r2SCAN+rVV10 gives the (001) surface plane of MnBiSe2Br (Pnma) (12.7 Å slab) (remark: not the ground state) a total magnetic moment per atom of 1.0 μ_B/atom.